Calculated properties

| formula | symmetry | system | theory | remark | result |
|---|---|---|---|---|---|
| interstitial H at the (112)[1-10] symmetric tilt grain boundary in C11b WSi<sub>2</sub> | - | lowest-energy site, one solute atom per 0.82 nm² | r2SCAN | - | shortest H-W distance from the solute 1.87 Å; shortest H-Si distance from the solute 2.34 Å; Voronoi volume of the H solute 11.4 Å³ |
| WO3 | P21/c | interstitial Zn, with the pure elements as reservoirs | r²SCAN with HSE06 band edges | a lower state may be missing; not checked against measurements | formation energy with Fermi level in mid gap -2.96 eV; most stable charge with Fermi level in mid gap 2 e |
| gaseous GeHFCl2 | - | name: dichlorofluorogermane | ωB97M-V//ωB97X-D3(BJ) | not checked against measurements | adiabatic ionization energy 11.41 eV; adiabatic electron affinity 1.30 eV; anion vertical detachment energy 3.27 eV |
| an isolated pair of neutral B and V atoms | - | lowest electronic state found, relative to the separate atoms | scalar-relativistic LDA | not checked against measurements | interaction energy (0.35 Å apart) 728.3 eV; interaction energy (0.4 Å apart) 520.4 eV; interaction energy (0.45 Å apart) 384.4 eV; interaction energy (0.5 Å apart) 289.8 eV; interaction energy (0.6 Å apart) 165.7 eV; interaction energy (0.7 Å apart) 92.34 eV |
| gas-phase reaction MoOF4 + Si(OH)(CH3)(OSiH3)2 → Mo(OSi(CH3)(OSiH3)2)(OH)F4 | - | second reactant: a molecular model of a silanol beside a methyl; surface modeled: a low-k organosilicate | PW6B95-D3(BJ)//ωB97X-D3(BJ) | not checked against measurements | reaction enthalpy at 298 K -5.1 kJ/mol |
| clean (100)-oriented TiN surface | - | ZrCl4 adsorbed on a full inhibitor layer of butanethiol (bound by BuSH → C4H9S* + ½ H2; 5.6 per nm²), less one molecule per cell,, 1.78 nm² periodic slab model | rev-vdW-DF2//r²SCAN+rVV10 | not checked against measurements; its electronic state is in doubt; the reference layer relaxed to a lower form | molecular adsorption energy (negative if bound) -0.33 eV |
| Ir | Fm-3m | under (111)[-1-12] shear, all other stress components relaxed | r2SCAN | past the first instability in r2SCAN | distance between the Ir-Ir neighbours that the load stretches most (at 17.5% shear strain) 2.897 Å; distance between the Ir-Ir neighbours that the load stretches most (at 19.1% shear strain) 2.921 Å; distance between the Ir-Ir neighbours that the load stretches most (at 21% shear strain) 2.950 Å; distance between the Ir-Ir neighbours that the load stretches most (at 24.5% shear strain) 3.005 Å |
| α-cristobalite SiO2(101) with 4.9 single silanols per nm² | - | etch step (*O)Si(CH3)3 + HCl(g) → *OH + SiCl(CH3)3(g) (HCl breaking the last Si-O back bond), 1.63 nm² cell | transition-state theory on HSE06-D3(BJ)//r²SCAN+rVV10 | r2SCAN+rVV10 missed its lab check on barriers | log10 of the rate of crossing the barrier in s⁻¹ (from the gas at 1 Torr, per free site, 25 °C) -15.7; log10 of the rate of crossing the barrier in s⁻¹ (from the gas at 1 Torr, per free site, 250 °C) -8.1; log10 of the rate of crossing the barrier in s⁻¹ (from the gas at 1 Torr, per free site, 600 °C) -4.0; log10 of the rate constant of crossing the barrier in s⁻¹ (from the adsorbed state, 25 °C) -8.6; log10 of the rate constant of crossing the barrier in s⁻¹ (from the adsorbed state, 250 °C) 0.6 |
| O atom in an interstitial site of the asymmetric 64° (8 -9 1 12)/(3 2 -5 -18) GB in hcp Ru | - | position 1 in the MLIP stability order of 159 sites (most stable = 1), coverage of 0.8 solute atoms per nm² | r²SCAN + Landauer transport | this method missed its lab check on pure metals' clean boundaries | specific resistance added to the clean boundary's 0.009 fΩ m²; specific resistance 0.701 fΩ m²; mean electron reflection probability (incident from the (8 -9 1 12) grain) 53.8 %; mean electron reflection probability (incident from the (3 2 -5 -18) grain) 55.7 %; Landauer conductance per area 0.7811 ×10¹⁵ S/m² |
| F atom loss from gaseous NbF<sub>5</sub>(C<sub>2</sub>H<sub>4</sub>) to form NbF<sub>4</sub>(C<sub>2</sub>H<sub>4</sub>) | - | - | B2GP-PLYP-D3(BJ)//ωB97X-D3(BJ) | not checked against measurements | bond dissociation energy at 0 K 5.21 eV |
| protonolysis reaction AlF<sub>3</sub>(g) + HCl(g) → AlClF<sub>2</sub>(g) + HF(g) | - | - | transition-state theory with Eckart tunneling on ωB97M-V//ωB97X-D3(BJ) | this method missed its lab check on rates; in ωB97M-V at 300 °C it's limited by the products' separation, so only an upper bound; overstated, as the saddle lies below the reactants | log10 of the reaction probability per collision (100 °C, high-pressure limit) -2.8; log10 of the reaction probability per collision (200 °C, high-pressure limit) -2.2; log10 of the reaction probability per collision (300 °C, high-pressure limit) -1.9; log10 of the reaction probability per collision (400 °C, high-pressure limit) -2.0 |
| Si(CH<sub>3</sub>)<sub>2</sub> adsorbed on the Ni(111) surface | - | - | optB88-vdW//rev-vdW-DF2 | the same calculation in rev-vdW-DF2 missed its lab check | formation energy (against CH4(g), SiH4(g) and H2(g)) -0.74 eV |